Simulation summary

Compound  Space group  Case  Functional  Remark  Result
HfZrO4  Pc  interstitial H next to interstitial H, polar orthorhombic phase, Hf and Zr in alternate (001) planes, charge 0, atom: Hf with 7 O at 2.08 to 2.26 Å and 1 H at 2.43 Å, 2.4 Å from the defect  PBEsol ΔSCF on r²SCAN geometries  such values missed their lab check, which had only other elements; the frozen core may make Hf's shifts 10 to 20% too large  core-level Hf 4f binding-energy shift (relative to the perfect crystal) 0.13 eV
amorphous HfO2 film on amorphous SiO2  -  Hf atom (bonded to 1 H at 1.80 Å and 5 O at 2.05 to 2.31 Å; bonded to the added H; 1.0 Å into the amorphous HfO2 from the interface) at interstitial H (charge -1; 0.5 Å into the amorphous SiO2 from the interface) in a stack  r²SCAN ΔSCF on HSE06 geometries  atoms' shifts narrowly missed their lab check; one small model of the interface; includes a wider rearrangement of the stack; the frozen core made Hf's shifts 21% too large in test molecules  core-level Hf 4f binding-energy shift (relative to the same atom without the defect) -0.41 eV
m-HfO2  -  interstitial H atom paired with a F-on-O substitution, charge -2, on the O site with 4 Hf at 2.14 to 2.25 Å, atom: Hf with 1 H at 2.02 Å, 6 O at 2.06 to 2.33 Å and 1 F at 2.31 Å, 2.0 Å from the defect  r²SCAN ΔSCF  such values missed their lab check, which had only other elements; the frozen core may make Hf's shifts 10 to 20% too large  core-level Hf 4f binding-energy shift (relative to the perfect crystal) -1.42 eV; initial-state part of the Hf 4f shift (relative to the perfect crystal) -0.66 eV; final-state (screening) part of the Hf 4f shift (relative to the perfect crystal) -0.76 eV
(110) GaAs capped with HfO2  -  Hf atom (bonded to 6 O at 1.95 to 2.58 Å; 5.7 Å into the amorphous HfO2 from the interface) in a stack  HSE06 ΔSCF  atoms' shifts narrowly missed their lab check; one small model of the interface; the frozen core made Hf's shifts 21% too large in test molecules  core-level Hf 4f binding-energy shift (relative to the mean line inside the amorphous HfO2) -0.03 eV
alpha-quartz SiO2  P3221  B on Si's site next to Hf on Si's site, charge -1, atom: Hf with 4 O at 1.89 to 1.95 Å, part of the defect  HSE06 ΔSCF on r²SCAN geometries  such values missed their lab check, which had only other elements; the frozen core may make Hf's shifts 10 to 20% too large  core-level Hf 4f binding-energy shift (relative to Hf on Si's site at charge 0) -1.17 eV
orthorhombic Hf0.5Zr0.5O2(100) on amorphous SiO2  -  Hf atom (bonded to 7 O at 2.04 to 2.28 Å; 2.5 Å from the defect's centre; 1.4 Å into the orthorhombic Hf0.5Zr0.5O2 from the interface) at an O vacancy (charge 0; 0.7 Å into the amorphous SiO2 from the interface) in a stack  HSE06 ΔSCF  atoms' shifts narrowly missed their lab check; one small model of the interface; the alloy is an ordered stand-in; atoms move off their sites; the frozen core made Hf's shifts 21% too large in test molecules  core-level Hf 4f binding-energy shift (relative to the same atom without the defect) -0.20 eV
HfO2/Si(001) stack  -  Hf atom (bonded to 5 O at 1.99 to 2.25 Å; 2.0 Å from the defect's centre; 2.7 Å into the amorphous HfO2 from the interface) at an O vacancy (charge 0; 4.2 Å into the amorphous HfO2 from the interface) in a stack  PBEsol ΔSCF on HSE06 geometries  atoms' shifts narrowly missed their lab check; one small model of the interface; the frozen core made Hf's shifts 21% too large in test molecules  core-level Hf 4f binding-energy shift (relative to the mean line inside the amorphous HfO2 without the defect) -0.46 eV; initial-state part of the Hf 4f shift (relative to the mean line inside the amorphous HfO2 without the defect) 0.09 eV; final-state (screening) part of the Hf 4f shift (relative to the mean line inside the amorphous HfO2 without the defect) -0.55 eV
HfO2/SiO2/(110) Si heterostructure  -  Hf atom (bonded to 6 O at 1.94 to 2.20 Å; 2.8 Å from the defect's centre; 3.1 Å into the amorphous HfO2 from the SiO2/HfO2 interface nearest the channel's lower face) at interstitial H (charge +1; 1.0 Å into the amorphous HfO2 from the SiO2/HfO2 interface nearest the channel's lower face) in a stack  PBEsol ΔSCF on HSE06 geometries  atoms' shifts narrowly missed their lab check; one small model of the interface; without the defect, a final state kept from drawing electrons into an empty level; a final state kept from drawing electrons into an empty level; the frozen core made Hf's shifts 21% too large in test molecules  core-level Hf 4f binding-energy shift (relative to the same atom without the defect) 0.66 eV; initial-state part of the Hf 4f shift (relative to the same atom without the defect) 0.68 eV; final-state (screening) part of the Hf 4f shift (relative to the same atom without the defect) -0.02 eV